Computed values

O-loss channel forming WO(NH2)2⁻ in DEA to gaseous WO2(NH2)2; r2SCAN-D4//ωB97X-D3(BJ) (remark: not checked against measurements); thermochemical onset at 0 K 7.03 eV
dissociative electron ionisation of an isolated MoClI molecule into MoCl⁺, atomic iodine and 2 outgoing electrons; r2SCAN-D4//ωB97X-D3(BJ) (remark: not checked against measurements; includes a large, rough spin-orbit shift); thermochemical onset at 0 K 10.99 eV
dissociative electron ionisation of an isolated RuOI2 molecule into RuI2⁺, atomic oxygen and 2 outgoing electrons; B2GP-PLYP-D3(BJ)//ωB97X-D3(BJ) (remark: not checked against measurements; a ground state's spin is unsure); thermochemical onset at 0 K 13.62 eV
gas-phase dissociative electron attachment e⁻ + HMe-amd → CH3NHCNCH3 + CH3⁻, parent molecule: N,N'-dimethylacetamidine; CCSD(T)//ωB97X-D3(BJ) (remark: not checked against measurements); thermochemical onset at 0 K 3.75 eV